{"formula": "amorphous HfSiO4", "case": "one Ne atom, at one cell's bottleneck, in a ring of 4 Hf, 2 Si and 6 O atoms, centred 1.99 Å from the nearest atom of the undisturbed glass, closest contact Ne to O 2.41 Å", "xc": "r2SCAN+rVV10", "remark": "a learned potential made the glass", "jump distance [Å]": 2.9, "maximum host-atom displacement between the endpoints of the migration step [Å]": 0.3, "migration energy Em for that individual jump from its shallower side, computed with coarser settings [eV]": 0.14, "activation energy for that single hop out of the deeper well (coarser computational settings) [eV]": 0.40}
{"formula": "amorphous SiO2 of ordinary density, built by bond switching", "case": "one triplet O2 molecule, at one cell's bottleneck, in a ring of 10 Si and 10 O atoms, centred 2.62 Å from the nearest atom of the undisturbed glass, closest contact O to O 2.64 Å", "xc": "r2SCAN+rVV10", "remark": "the glass is a bond-switching model; the search can miss sites where the gas takes an electron or reacts", "jump distance [Å]": 5.1, "maximum host-atom displacement between the endpoints of the migration step [Å]": 0.1, "migration energy Em for that individual jump from its shallower side, computed with coarser settings [eV]": 0.12, "activation energy for that single hop out of the deeper well (coarser computational settings) [eV]": 0.34}